Calculated properties

r2SCAN+U gives K3NiF6 in P21/c (remark: the magnetic order is undecided) a net magnetic moment μ of 0.10 μB per atom.
r2SCAN+U gives magnesium iron chromium oxide (MgFeCr₄O₈) in F4̄3m, no. 216 a net magnetic moment μ of 0.14 μB per atom.
r²SCAN predicts that MgZn₂(SO₄)₃ in I4̄, no. 82 has a net magnetic moment μ of 0.00 μB per atom.
HSE06 gives ordered TlHg₀.₅Zn₀.₅F₃ in R3̄, no. 148 a net magnetic moment μ of 0.00 μB per atom.
r²SCAN predicts that potassium barium tungsten oxide (K₂Ba₂W₃O₁₂) in C2, no. 5 has a net magnetic moment μ of 0.00 μB per atom.
r2SCAN+D4 gives NH₂TeF₅ in P2₁, no. 4 a net magnetic moment μ of 0.00 μB per atom.
r²SCAN predicts that chalcopyrite In₀.₅Al₀.₅As has a net magnetic moment μ of 0.00 μB per atom.
r2SCAN+rVV10 gives Sb₂O₃ in P321, no. 150 a net magnetic moment μ of 0.00 μB per atom.
r2SCAN+rVV10 predicts that yttrium thorium telluride (Y₄Th₃Te₁₂) in Cm, no. 8 has a net magnetic moment μ of 0.00 μB per atom.
r2SCAN+rVV10 gives chromium ruthenium phosphide (CrRuP₄) in P2/m, no. 10 a net magnetic moment μ of 0.00 μB per atom.
r²SCAN gives ReO2 in I4/m a net magnetic moment μ of 0.00 μB per atom.
r²SCAN predicts that rubidium ytterbium selenide (RbYbSe₂) in R3̄m, no. 166 has a net magnetic moment μ of 0.00 μB per atom.
r²SCAN gives CsLiSO₄ in P4/nbm, no. 125 a net magnetic moment μ of 0.00 μB per atom.
HSE06+D3 predicts that Pb₄BiO₄(PO₄) in P1̄, no. 2 has a net magnetic moment μ of 0.00 μB per atom.
r²SCAN predicts that lithium magnesium germanide (Li₂Mg₅Ge₃) in P3m1, no. 156 has a net magnetic moment μ of 0.00 μB per atom.
r²SCAN gives NbMo2Rh in P42/mmc a net magnetic moment μ of 0.00 μB per atom.
r2SCAN+U predicts that chromium vanadium oxide (CrVO₂) in P2/c, no. 13 (remark: the magnetic order is undecided) has a net magnetic moment μ of 0.50 μB per atom.
r2SCAN+rVV10 gives sodium barium mercury phosphide (Na₂BaHgP₂) in Pmc2₁, no. 26 a net magnetic moment μ of 0.00 μB per atom.
r²SCAN predicts that iron cobalt palladium nitride (Fe₂CoPdN) in P4/mmm, no. 123 has a net magnetic moment μ of 0.00 μB per atom.
r²SCAN predicts that silver manganese gallium sulfide (AgMn₂GaS₄) in Pmn2₁, no. 31 has a net magnetic moment μ of 0.00 μB per atom.
PBE predicts that cerium nickel antimonide (CeNi₂Sb₂) in P4/nmm, no. 129 has a net magnetic moment μ of 0.00 μB per atom.
r²SCAN gives nickel fluoride (NiF₃) in R3̄, no. 148 a net magnetic moment μ of 0.25 μB per atom.
PBE+U gives strontium calcium manganese oxide (Sr₂Ca₂Mn₃O₉) in Imm2, no. 44 a net magnetic moment μ of 0.00 μB per atom.
r²SCAN gives barium platinum oxide (Ba₂PtO₂) in I4/mmm, no. 139 a net magnetic moment μ of 0.00 μB per atom.